Calculated properties

* Nb8Ru in I4/mmm, (101) surface, 12.3 Å film: WC work function Φ 3.23 eV
* Ga2SeTe2 in Cc, P_Se, 1 in 6: TM cell spin magnetic moment 1 Bohr magnetons, maximum site-projected spin moment 0.328 Bohr magnetons
* SnGe2 in I41/amd, (101)-oriented surface, 8.2 Å film, hydrogen-capped: r2SCAN slab thickness between the outermost non-H nuclei 7.120 Å, d_min (non-H atoms only) 2.439 Å
* BaPd2Al in Pmmn: SevenNet-l3i5 (machine-learned potential) volume 24.5 A^3/atom
* BaO3 in Aea2: PBEsol volume 16.4 A^3/atom
* BaNiF6, (11-20) film, about 11 Å thick: HSE06 CBM depth below vacuum 6.85 eV
* Pd4Cu3Ga2 in P-3m1, (10-10)-oriented surface, 14.5 Å film: PET-OMat-S (machine-learned potential) γ_surf 1.41 J/m²
* ScAgSn in P63mc, Cd_Sn, 1 in 12: PBEsol substitution energy 1.23 eV
* Hf2TiAl3 in P63/mmc, (10-10)-oriented surface, 9.2 Å film: r2SCAN γ_surf 1.80 J/m²
* ordered Ba0.2Sr0.8O in C2/m, (010)-oriented surface, 3.7 Å film: HISS CBM depth below vacuum 0.93 eV
* TaNbN in P21/m, (001)-oriented surface, 10.8 Å film: vdW-DF3-opt1 γ_surf 3.25 J/m²
* Co3NiB4 in Cm: RPA@r2SCAN mixing energy relative to CoB and NiB in the Cmcm structure -1.277 meV/atom
* ordered Sn0.25Si0.25Ge0.5 in Pmc21, Si_Sn⁰ (site 2 of 2), 32-atom cell: r2SCAN50 calculated largest Eg near the Fermi energy 2.389 eV, calculated HOMO-LUMO energy gap ΔEHL 2.389 eV
* Ti5In2Bi in I4/mmm, Tl_In, 1 in 8: r2SCAN density of states within about 0.4 eV of the Fermi energy 0.876 states/eV per atom
* Mg5Pt3 in I4/mcm, (100)-oriented surface, 10.2 Å film: HSE06 (remark: doubtful) density of states within about 0.2 eV of the Fermi energy 0.320 states/eV per atom
* CaAuBi in R-3m: r2SCAN lattice parameter a 4.829 Å, unit cell dimension c 25.35 Å
* ScCu5 in F-43m, V_Sc⁰, 48-atom cell: HSE06 density of states within about 0.4 eV of the Fermi energy 0.420 states/eV per atom
* Cs3K2RbS6 in Imm2: optB88-vdW electron band mass 0.67 m0
* ordered InAs0.4Sb0.6 in Imm2, (100)-oriented surface, 9.0 Å film: r2SCAN ⟨dNN⟩ 2.692 Å, distance between the top and bottom atomic planes of the slab 7.595 Å, minimum distance between any two atoms 2.619 Å
* HfGa7 in Fm-3m, Sn_Ga (next to 12 Ga), 1 in 28: PBEsol density of states within about 0.4 eV of the Fermi energy 0.474 states/eV per atom
* NiCuAl3 in P3m1, Cu_Ni⁰, 30-atom cell: SCAN+rVV10 density of states within about 0.4 eV of the Fermi energy 0.205 states/eV per atom
* Sc4CSb2 in I4/mmm, Pb_Sb, 1 in 10: PET-OMAD-S (machine-learned potential) substitution energy 0.82 eV
* La2CuAl3 in P63/mmc, neutral Al interstitial, 36-atom cell: PBEsol density of states within about 0.4 eV of the Fermi energy 0.535 states/eV per atom
* Rb3FeO3 in C2/m, Cd substituting for Fe, 1 in 4: HSE06 substitution energy 3.44 eV
* HgB2SnO6 in R-3: HSE06 electron band mass 0.45 m0
* YCuO3 in Pnma, (100)-oriented surface, 6.2 Å film: r2SCAN CBM depth below vacuum 5.61 eV
* ZrCo2Ni4 in I4/mmm: HISS calculated bandgap 0.00 eV
* Pt5Pd4 in Immm: PBEsol density of states within about 0.2 eV of the Fermi energy 1.929 states/eV per atom
* MoCrC in P3m1, Cr_i⁰, 27-atom cell: r2SCAN largest host-atom relaxation distance 0.253 Å
* Rh3IrGe4 in Pm: r2SCAN+SOC density of states within about 0.4 eV of the Fermi energy 0.451 states/eV per atom
* La2CoCuO6 in R-3: PBEsol B0 180 GPa
* BaZrP2 in R-3m, (11-20) surface, 7.8 Å film: vdW-DF-cx IP 3.12 eV